When the reaction O-[C3H9Si]* + ZnEt2 → O-ZnEt* + [C3H9Si]Et (ZnEt2 = diethylzinc) at a full inhibitor layer of (dimethylamino)trimethylsilane (bound by SiMe3(NMe2) + H* → SiC3H9* + C2H7N; 2.5 per nm²) on OH-terminated amorphous HfO2 (6.7 OH nm⁻²) (1.19 nm² supercell) is calculated with r2SCAN+rVV10 (remark: one patch of a glass that a learned potential made), the Bader charge on the reacting O atom in the transition state is -1.50 e, the Bader charge on the reacting Si atom in the transition state is 2.94 e, the Bader charge on the reacting Zn atom in the transition state is 1.02 e and the Bader charge on the reacting C atom in the transition state is -0.54 e.